Calculated properties

r²SCAN predicts that NiAs-type CrTe (P63/mmc) has a reflectance at a wavelength of 450 nm of 22 %, a reflectance at a wavelength of 550 nm of 19 %, a reflectance at a wavelength of 633 nm of 23 % and a reflectance at a wavelength of 650 nm of 26 %.
r²SCAN predicts that Rh$_{4}$Zn$_{3}$Ga (No. 139) has a reflectance at a wavelength of 450 nm of 50 %, a reflectance at a wavelength of 550 nm of 49 %, a reflectance at a wavelength of 633 nm of 46 % and a reflectance at a wavelength of 650 nm of 47 %.
r²SCAN predicts that YAuGa$_{3}$ (No. 107) has a reflectance at a wavelength of 450 nm of 58 %, a reflectance at a wavelength of 550 nm of 62 %, a reflectance at a wavelength of 633 nm of 63 % and a reflectance at a wavelength of 650 nm of 63 %.
r²SCAN gives La$_{2}$In (No. 63) a reflectance at a wavelength of 450 nm of 62 %, a reflectance at a wavelength of 550 nm of 64 %, a reflectance at a wavelength of 633 nm of 64 % and a reflectance at a wavelength of 650 nm of 63 %.